Computed values

scalar-relativistic r2SCAN gives an isolated neutral N–V atom pair (lowest electronic state found, unrestricted calculation) a number of unpaired electrons (nα − nβ) at r = 0.35 Å of 0.00, a number of unpaired electrons (nα − nβ) at r = 0.4 Å of 0.00, a number of unpaired electrons (nα − nβ) at r = 0.45 Å of 2, a number of unpaired electrons (nα − nβ) at r = 0.5 Å of 2, a number of unpaired electrons (nα − nβ) at r = 0.6 Å of 2 and a number of unpaired electrons (nα − nβ) at r = 0.7 Å of 4.

scalar-relativistic r2SCAN predicts that an isolated neutral Kr–Bi atom pair (lowest electronic state found, unrestricted calculation) has a number of unpaired electrons (nα − nβ) at r = 1.4 Å of 1, a number of unpaired electrons (nα − nβ) at r = 1.5 Å of 1, a number of unpaired electrons (nα − nβ) at r = 1.6 Å of 1, a number of unpaired electrons (nα − nβ) at r = 1.8 Å of 1, a number of unpaired electrons (nα − nβ) at r = 2 Å of 1 and a number of unpaired electrons (nα − nβ) at r = 2.2 Å of 1.

scalar-relativistic LDA predicts that an isolated pair of neutral Pd and Hg atoms (lowest electronic state found, spin-unrestricted) (remark: unlike r2SCAN's) has a number of unpaired electrons (nα − nβ) at r = 1 Å of 0.00.

scalar-relativistic r2SCAN predicts that an isolated pair of neutral Mg and Te atoms (lowest electronic state found, spin-unrestricted) (remark: spin-contaminated, so the true ground state's may differ) has a number of unpaired electrons (nα − nβ) at r = 0.6 Å of 0.00.

scalar-relativistic r2SCAN gives an isolated pair of neutral Li and Pd atoms (lowest electronic state found, spin-unrestricted) a number of unpaired electrons (nα − nβ) at r = 0.35 Å of 1, a number of unpaired electrons (nα − nβ) at r = 0.4 Å of 1, a number of unpaired electrons (nα − nβ) at r = 0.45 Å of 1, a number of unpaired electrons (nα − nβ) at r = 0.5 Å of 1, a number of unpaired electrons (nα − nβ) at r = 0.6 Å of 1 and a number of unpaired electrons (nα − nβ) at r = 0.7 Å of 1.

scalar-relativistic LDA predicts that an isolated neutral Mo–Re atom pair (lowest electronic state found, unrestricted calculation) (remark: unlike r2SCAN's) has a number of unpaired electrons (nα − nβ) at r = 0.8 Å of 1.

scalar-relativistic PBE0 predicts that an isolated neutral Li–Sr atom pair (lowest electronic state found, unrestricted calculation) (remark: unlike r2SCAN's) has a number of unpaired electrons (nα − nβ) at r = 0.8 Å of 1, a number of unpaired electrons (nα − nβ) at r = 0.9 Å of 1, a number of unpaired electrons (nα − nβ) at r = 1 Å of 1, a number of unpaired electrons (nα − nβ) at r = 1.1 Å of 1, a number of unpaired electrons (nα − nβ) at r = 1.2 Å of 1 and a number of unpaired electrons (nα − nβ) at r = 1.3 Å of 1.

scalar-relativistic r2SCAN predicts that an isolated neutral Mn–Tl atom pair (lowest electronic state found, unrestricted calculation) has a number of unpaired electrons (nα − nβ) at r = 0.8 Å of 0.00, a number of unpaired electrons (nα − nβ) at r = 0.9 Å of 0.00, a number of unpaired electrons (nα − nβ) at r = 1.1 Å of 4, a number of unpaired electrons (nα − nβ) at r = 1.2 Å of 6 and a number of unpaired electrons (nα − nβ) at r = 1.3 Å of 6.